First-principles data

- α-cristobalite SiO2(101) with 4.9 single silanols per nm², etch step (*O)SiCl3 + HF(g) → *OH + SiCl3F(g) (HF breaking the last Si-O back bond; once the site has reacted with 2 HCl), 1.63 nm² cell: RPBE//r2SCAN+rVV10 (remark: not checked against measurements) adsorption energy before reaction (negative if bound) -0.21 eV, reaction energy (from the separated reactants to the separated products) -0.69 eV, reaction energy (from the separated reactants to the adsorbed products, before desorption) -0.40 eV, desorption energy of the gaseous product -0.29 eV
- wurtzite AlN (space group P6_3mc, No. 186), Au-on-Al substitution (AuAl), charge -1, spin 1/2, about C3v symmetry, nucleus: N with 4 Al at 1.91 Å, 3.05 Å from the atom with the most spin: DFT-HSE06 principal ¹⁴N hyperfine value (smallest in size) 8.06 MHz, principal ¹⁴N hyperfine value (middle in size) 8.06 MHz, principal ¹⁴N hyperfine value (largest in size) 13.9 MHz, core-polarization part of the isotropic ¹⁴N hyperfine coupling -1.76 MHz